DFT results

Within PET-OMat-S (machine-learned potential), the (100) surface of Na2InGaSe4 in I-4 (10.1 Å film) is found to have a specific surface energy of 0.36 J m-2.
The neutral La vacancy (V_La) (next to 1 La, 12 Pt and 3 Zn) in monoclinic La3Pt8Zn in Cm, #8 (relative to the pure elements, supercell of 36 atoms) was studied in PET-OMAD-S (machine-learned potential), where its formation energy E_f equals 2.79 eV.
Within rev-vdW-DF2, tetragonal Ti4MoIr5 in P4/mmm, #123 is found to have a density of states N(E) averaged over approximately EF ± 0.2 eV of 0.956 states/eV per atom.
Within DFT (LDA), tetragonal LaSb in P4/mmm, #123 (remark: doubtful) is found to have a density of states N(E) averaged over approximately EF ± 0.2 eV of 0.486 states/eV per atom and a ⟨vF⟩ of 3.678 10⁵ m/s.
Within N12, a 2D sheet of monoclinic Bi2Sb3GaTe9 in Cm, #8 (thickness 1 layer) (remark: doubtful) is found to have an ionization energy of 4.73 eV.
tetragonal LaGaAl3 in I4mm, #107 was studied in DFT-PBEsol, where its formation energy per atom equals -0.43 eV per atom.
cubic Li2RhAl in F-43m, #216 was studied in SCAN+rVV10, where its 589 nm reflectivity equals 68.44 %, its refractive index at 589 nm equals 1.784, its refractive index at 193 nm equals 1.114 and its optical extinction coefficient at a wavelength of 193 nm equals 1.179.
The (001) surface of GeSi4 in I41/amd (6.8 Å film, hydrogen-capped) was studied in DFT-PBEsol, where its ionization energy equals 5.16 eV.
rhombohedral Ta5Nb2Ni6 in R-3m, #166 was studied in mBEEF (remark: doubtful: it includes the strain energy of another functional's geometry), where its formation energy per atom equals -0.26 eV per atom.
Within r2SCAN+D3(BJ)+SOC, YIr6Ge3Si in P-6m2 is found to have a density of states N(E) averaged over approximately EF ± 0.4 eV of 0.344 states/eV per atom.
tetragonal FrLiZnSe2 in I-4m2, #119 was studied in hybrid DFT (HSE06), where its conduction-band effective mass equals 0.18 m0.
monoclinic Mg2Cd2SeTe3 in Pm, #6 was studied in PET-MAD-S 1.6 (machine-learned potential), where its cell volume per atom equals 32.6 Å3/atom.
Within DFT (r2SCAN), trigonal ZrTiNb2Mn8 in P3m1, #156 (remark: doubtful: the cells may be in different spin or electronic states, so their differences needn't come from the stated change) is found to have a cell volume per atom of 13.1 Å3/atom.
monoclinic Rb3NaAu2BiSb in Pm, #6 was studied in TM, where its calculated Eg equals 0.78 eV.
Cs3Rb2CuBiSb in R3m was studied in DFT (r2SCAN), where its bulk modulus B equals 14 GPa.
rhombohedral KNaBeGeCl6 in R3, #146 was studied in MACE-MPA-0 (machine-learned potential), where its Debye temperature from elastic constants equals 165.1 K.